Calculated properties

crystal & space group & method & remark & formation energy from the elements [eV atom⁻¹] \\
\hline
HfZr2NbN4 & Pmmm & HSE06 & doubtful: it includes the strain energy of another functional's geometry & -1.71 \\
ordered KLiMg0.5Zn0.5Te2 & Cm, no. 8 & r2SCAN & - & -1.10 \\
Au1 C2 S1 Ti4 & P-6m2, no. 187 & r2SCAN+D3(BJ) & - & -1.15 \\
Ir1 O8 Pt2 Ru1 & Immm, no. 71 & LDA & doubtful: it includes the strain energy of another functional's geometry & -1.09 \\
ordered Ga0.25Al0.75As0.25Sb0.75 & R3m, no. 160 & r2SCAN+SOC & doubtful: it includes the strain energy of another functional's geometry & -0.32 \\
Au2 Ba1 Ga2 & I4/mmm, no. 139 & HSE06 & - & -0.56 \\
BaCu2TiTe3Se & P1 & rev-vdW-DF2 & doubtful: it includes the strain energy of another functional's geometry & -0.72 \\
Cd1 P2 & P63/mmc, no. 194 & BEEF-vdW & - & 0.05 \\
Al4 B1 Sb5 & R3m, no. 160 & SCAN+rVV10 & - & 0.04 \\
Li1 Pd6 Pt4 Zn1 & I4/mmm, no. 139 & AM05 & doubtful: it includes the strain energy of another functional's geometry & -0.18 \\
CaHf2Ir2 & I4/mmm & MACE-MPA-0 (machine-learned potential) & - & -0.77 \\
As2 Ca1 Ni2 & I4/mmm, no. 139 & PET-OMat-S (machine-learned potential) & - & -0.66 \\